Simulation summary

## dissociation of adsorbed CH3OH into adsorbed CH2OH and H on Rh(211) with 1.7 preadsorbed Cp ligands per nm², supercell area of 1.78 nm²
optB88-vdW//rev-vdW-DF2 results
remark: the same calculation in rev-vdW-DF2 missed its lab check on clean surfaces' barriers; the search may have missed a lower arrangement of the layer; the clean surface's cell may differ in width
energy of the transition state less that on the clean surface, both relative to the gas: 0.15 eV

## HCOOH* dissociation to CHOH* and O* on the Ir(111) surface with 1.2 preadsorbed EtCp ligands per nm², supercell area of 1.61 nm²
r²SCAN+rVV10//rev-vdW-DF2 results
remark: the same calculation in rev-vdW-DF2 missed its lab check on clean surfaces' barriers; the clean surface's cell may differ in width
energy of the transition state less that on the clean surface, both relative to the gas: -0.07 eV

## HCHO* → CH2* + O* on Ru(0001) with 1.3 2,3-dimethylbutadiene molecules per nm² preadsorbed, 1.59 nm² cell, dmbd: 2,3-dimethylbutadiene
r²SCAN+rVV10//rev-vdW-DF2 results
remark: the same calculation in rev-vdW-DF2 missed its lab check on clean surfaces' barriers; the clean surface's cell may differ in width
energy of the transition state less that on the clean surface, both relative to the gas: 0.04 eV

## the reaction Mo((CH3)3CN)2Cl2* → Mo((CH3)3CN)2Cl* + Cl* on Mo(110) precovered with 5.7 CH3 per nm², 1.75 nm² cell
optB88-vdW//rev-vdW-DF2 results
remark: the same calculation in rev-vdW-DF2 missed its lab check on clean surfaces' barriers; the saddle has no imaginary mode on a rigid slab; the clean surface's value is doubtful
energy of the transition state less that on the clean surface, both relative to the gas: 2.73 eV